Q: What does AMSET without the carriers' screening of phonons (r2SCAN's bands fitted to HSE06's, with spin-orbit coupling) give for tetragonal AgInS2 (temperature: 600, bands: hse06, carriers: electrons, doping: 19)?
A: The n-type Seebeck coefficient S (10¹⁹ cm⁻³, 600 K, AMSET) is -175 μV K⁻¹, the maximum n-type power factor at 600 K (AMSET) is 4.4 μW/(cm K²), the n-type PF_max at 600 K (AMSET, best axis) is 4.4 μW/(cm K²), the best-to-worst-axis S²σ ratio at 600 K from AMSET, at the electron concentration that maximizes the best-axis S²σ is 1.0 and the zT_max (n-type, 600 K, assumed κ_lat) is 0.22.

Task: estimate the AMSET without the carriers' screening of phonons (r2SCAN's bands fitted to HSE06's, with spin-orbit coupling) result for InSbTe3 (space group R3m).
Answer: n-type Seebeck coefficient S (10¹⁹ cm⁻³, 600 K, AMSET) -195 μV K⁻¹, Fröhlich scattering rate for electrons in the pristine material at 600 K 63.3 per ps, fraction of electron scattering due to polar phonons in the pure crystal at 600 K 71 % and electrical conductivity at an electron concentration of 10¹⁹ cm⁻³ and 600 K (AMSET) 227 S/cm

Q: What does AMSET without the carriers' screening of phonons (r2SCAN's bands fitted to HSE06's, with spin-orbit coupling) give for CdInSbTe (space group R3m)?
A: The n-type Seebeck coefficient S (10¹⁹ cm⁻³, 600 K, AMSET) is -82 μV K⁻¹, the Fröhlich scattering rate for electrons in the pristine material at 600 K is 18.8 per ps, the fraction of electron scattering due to polar phonons in the pure crystal at 600 K is 93 % and the electrical conductivity at an electron concentration of 10¹⁹ cm⁻³ and 600 K (AMSET) is 865 S/cm.

Task: estimate the AMSET without the carriers' screening of phonons (r2SCAN's bands fitted to HSE06's, with spin-orbit coupling) result for Sb2TeSe2 (space group C2/m).
Answer: n-type Seebeck coefficient S (10¹⁹ cm⁻³, 600 K, AMSET) -273 μV K⁻¹, Fröhlich scattering rate for electrons in the pristine material at 600 K 88.7 per ps and fraction of electron scattering due to polar phonons in the pure crystal at 600 K 92 %

Q: What does AMSET without the carriers' screening of phonons (r2SCAN's bands fitted to HSE06's, with spin-orbit coupling) give for InGeSe3 (space group R-3) (temperature: 600, bands: hse06, carriers: electrons, doping: 19)?
A: The n-type Seebeck coefficient S (10¹⁹ cm⁻³, 600 K, AMSET) is -172 μV K⁻¹, the maximum n-type power factor at 600 K (AMSET) is 6.2 μW/(cm K²), the n-type PF_max at 600 K (AMSET, best axis) is 7.2 μW/(cm K²), the best-to-worst-axis S²σ ratio at 600 K from AMSET, at the electron concentration that maximizes the best-axis S²σ is 1.8 and the zT_max (n-type, 600 K, assumed κ_lat) is 0.29.

Q: What does AMSET without the carriers' screening of phonons (r2SCAN's bands fitted to HSE06's, with spin-orbit coupling) give for wurtzite-derived CdGeN2?
A: The n-type Seebeck coefficient S (10¹⁹ cm⁻³, 600 K, AMSET) is -166 μV K⁻¹, the AMSET electron mobility along the second-best axis at 600 K is 136 cm²/Vs, the Fröhlich scattering rate for electrons in the pristine material at 600 K is 60.1 per ps, the fraction of electron scattering due to polar phonons in the pure crystal at 600 K is 93 %, the best-to-worst-axis S²σ ratio at 600 K from AMSET, at the electron concentration that maximizes the best-axis S²σ is 1.1 and the n-type PF_max at 600 K (AMSET, best axis) is 3.9 μW/(cm K²).

Task: estimate the AMSET without the carriers' screening of phonons (r2SCAN's bands fitted to HSE06's, with spin-orbit coupling) result for MgZn4Se5 (space group I-4) (temperature: 600, bands: hse06, carriers: electrons, doping: 19).
Answer: n-type Seebeck coefficient S (10¹⁹ cm⁻³, 600 K, AMSET) -166 μV K⁻¹, maximum n-type power factor at 600 K (AMSET) 4.0 μW/(cm K²), n-type PF_max at 600 K (AMSET, best axis) 4.1 μW/(cm K²), best-to-worst-axis S²σ ratio at 600 K from AMSET, at the electron concentration that maximizes the best-axis S²σ 1.0 and zT_max (n-type, 600 K, assumed κ_lat) 0.20

Q: What does AMSET without the carriers' screening of phonons (r2SCAN's bands fitted to HSE06's, with spin-orbit coupling) give for BiRhTe (space group P213)?
A: The n-type Seebeck coefficient S (10¹⁹ cm⁻³, 600 K, AMSET) is -81 μV K⁻¹, the Fröhlich scattering rate for electrons in the pristine material at 600 K is 25.3 per ps and the fraction of electron scattering due to polar phonons in the pure crystal at 600 K is 91 %.

Q: What does AMSET without the carriers' screening of phonons (r2SCAN's bands fitted to HSE06's, with spin-orbit coupling) give for AgCuCdSiSe4 (space group I-4) (temperature: 600, bands: hse06, carriers: electrons, doping: 19)?
A: The n-type Seebeck coefficient S (10¹⁹ cm⁻³, 600 K, AMSET) is -159 μV K⁻¹.

Task: estimate the AMSET without the carriers' screening of phonons (r2SCAN's bands fitted to HSE06's, with spin-orbit coupling) result for CuAlTe2 (space group I-42d).
Answer: n-type Seebeck coefficient S (10¹⁹ cm⁻³, 600 K, AMSET) -396 μV K⁻¹ and Fröhlich scattering rate for electrons in the pristine material at 600 K 37.2 per ps

Q: What does AMSET without the carriers' screening of phonons (r2SCAN's bands fitted to HSE06's, with spin-orbit coupling) give for Cu2ZnSiTe2S2 (space group C2)?
A: The n-type Seebeck coefficient S (10¹⁹ cm⁻³, 600 K, AMSET) is -253 μV K⁻¹ and the Fröhlich scattering rate for electrons in the pristine material at 600 K is 41.1 per ps.

Task: estimate the AMSET, without screening, in r2SCAN with spin-orbit coupling result for Ga4GeSb2Te (space group I-42m) (temperature: 600, carriers: electrons, doping: 19).
Answer: n-type Seebeck coefficient S (10¹⁹ cm⁻³, 600 K, AMSET) -202 μV K⁻¹